diffusion of the pair of substitutional P and a vacancy on Al sites in bulk θ-CuAl2 by PBEsol (remark: not checked against measurements) => barrier to migration 0.83 eV
NbAl3 (I4/mmm), Ag migration by the vacancy mechanism, on Al's site, paired with a vacancy of Al by RPBE on r2SCAN geometries (remark: not checked against measurements; activation energies built on it missed their lab check) => migration barrier within the (001) plane 1.34 eV, upper bound on the 3D migration barrier 1.52 eV, maximum saddle-point energy of the dopant-moving jumps, with the lowest dopant–vacancy pair as zero 1.34 eV
diffusion of the pair of substitutional Al and a vacancy on Si sites along the (114)[1-10] symmetric tilt grain boundary in C11b MoSi2 by PBEsol (remark: not checked against measurements) => energy barrier to migration along [1-10] 2.21 eV, energy barrier to migration along [22-1] 3.45 eV, migration barrier along the easiest direction, referenced to bulk 1.59 eV, migration barrier in the easiest direction minus the bulk's, plus the segregation energy -1.00 eV
hexagonal vanadium(III) nitride (VN) (P-6m2), vacancy-mediated migration of Mn, on the N sublattice, in a pair with one N vacancy by r2SCAN (remark: not checked against measurements; a lower path may be missing; activation energies built on it missed their lab check) => migration barrier within the (001) plane 3.33 eV, upper bound on the 3D migration barrier 4.11 eV, maximum saddle-point energy of the dopant-moving jumps, with the lowest dopant–vacancy pair as zero 1.69 eV
diffusion of the pair of substitutional Al and a vacancy on Ti sites along the Σ11 (113)[1-10] symmetric tilt grain boundary in rock-salt TiN by PBEsol (remark: not checked against measurements) => energy barrier to migration along [33-2] 3.00 eV
orthorhombic dinickel silicide (Ni2Si) (Pnma), Pt_i diffusion, lattice parameters b < a < c by r2SCAN (remark: not checked against measurements; the whole cell distorts, so it may depend on the cell's size) => activation energy for migration in the [010] direction 1.42 eV, migration barrier within the (100) plane 1.45 eV, Em (3D) 1.63 eV, solution energy at the highest saddle point, relative to bulk Pt 4.46 eV
tetragonal Ru2Al3 (I4/mmm), vacancy-mediated migration of vanadium, on the Al sublattice, in a pair with one Al vacancy by RPBE on r2SCAN geometries (remark: not checked against measurements; activation energies built on it missed their lab check) => migration barrier within the (001) plane 1.07 eV, upper bound on the 3D migration barrier 3.36 eV, maximum saddle-point energy of the dopant-moving jumps, with the lowest dopant–vacancy pair as zero 1.07 eV
ScAl (Pm-3m), Mo migration by the vacancy mechanism, starting from Mo on Sc's site and a vacancy of Sc, whose lowest pair has Mo moved to Al's site by optB86b-vdW on r2SCAN geometries (remark: not checked against measurements; the whole cell distorts, so it may depend on the cell's size; activation energies built on it missed their lab check) => Em (3D) 1.92 eV, maximum saddle-point energy of the dopant-moving jumps, with the lowest dopant–vacancy pair as zero 1.94 eV